Calculated properties

KCrTe2 (R3m) by r2SCAN → heat of formation -0.81 eV atom⁻¹
NbV₆Ge₄As₂ (P6/mmm) by r2SCAN → heat of formation -0.44 eV atom⁻¹
VWO₄ (P-1) by r2SCAN+U → heat of formation -2.30 eV atom⁻¹
Ag₇ZrF₁₅ (Cm) by r2SCAN → heat of formation -1.87 eV atom⁻¹
LiBeCl₃ (C2/m) by r2SCAN0 → heat of formation -1.84 eV atom⁻¹
zinc phosphorus triselenide (Zn₂P₂Se₆) (P-31m) by r2SCAN+rVV10 → heat of formation -0.38 eV atom⁻¹
BaCu₂P₄ (I4/mmm) by PBE → heat of formation -0.46 eV atom⁻¹
BaZnSb₂ (I4/mmm) by r2SCAN+rVV10 → heat of formation -0.75 eV atom⁻¹
Mn₂RuSi (F-43m) by r2SCAN → heat of formation -0.37 eV atom⁻¹
TaTeSe (P3m1) by r2SCAN+D4 → heat of formation -0.64 eV atom⁻¹
AuBe₂ (Fd-3m) by r2SCAN → heat of formation -0.12 eV atom⁻¹
Sr₃Rh₂O₅Cl₂ (I4/mmm) by r2SCAN → heat of formation -2.04 eV atom⁻¹
copper chromium diselenide (CuCrSe₂) (R3m) by PBE → heat of formation -0.36 eV atom⁻¹
Fe2CoP (I-4) by PBE → heat of formation -0.36 eV atom⁻¹
TiTaP (P-62m) by r2SCAN → heat of formation -0.87 eV atom⁻¹
Zr₂IBr₂Cl₃ (Amm2) by r2SCAN → heat of formation -1.75 eV atom⁻¹
Li₄Ca₃V₂N₆ (C2/m) by r2SCAN → heat of formation -1.13 eV atom⁻¹
Cs₃Pt₂Au₂Ga (Pmmn) by r2SCAN → heat of formation -0.20 eV atom⁻¹
AgHg₂InTe₄ (I-42m) by r2SCAN+rVV10 → heat of formation -0.24 eV atom⁻¹
ZnMnPt₂O₆ (Cmmm) by r2SCAN → heat of formation -1.09 eV atom⁻¹
dititanium carbide (Ti₂C) (R-3m) by r2SCAN → heat of formation -0.73 eV atom⁻¹
KNiRuF7 (Imma) by r2SCAN → heat of formation -2.32 eV atom⁻¹
thallium fluoride (TlF) (P6₃/m) by r2SCAN+rVV10 → heat of formation -1.82 eV atom⁻¹ [expt.: TlF (Pbcm): formation enthalpy = -324.7 kJ/mol (298 K)]
YNBr (C2/m) by r2SCAN+rVV10 → heat of formation -1.72 eV atom⁻¹